Computed values

[HSE06] MgHfZr6 (space group P4/mmm), neutral antisite Mg on the Zr sublattice (Mg(Zr)) (next to 4 Hf and 8 Zr), 32-atom cell: average DOS within approximately ±0.4 eV of the Fermi level = 0.925 states/eV per atom
[r2SCAN] Sc3MnN (space group R-3c): average DOS within approximately ±0.4 eV of the Fermi level = 0.702 states/eV per atom, spin polarisation in the vicinity of the Fermi level = -30.70 %, highest spin magnetic moment among all atomic sites = 4.216 Bohr magnetons
[r2SCAN+SOC] Ta6CoSn2 (space group P31m): average DOS within approximately ±0.4 eV of the Fermi level = 0.565 states/eV per atom
[HSE06] Ti2ZnN (space group P63/mmc), Li substituting for Zn, 1 in 8: average DOS within approximately ±0.4 eV of the Fermi level = 0.381 states/eV per atom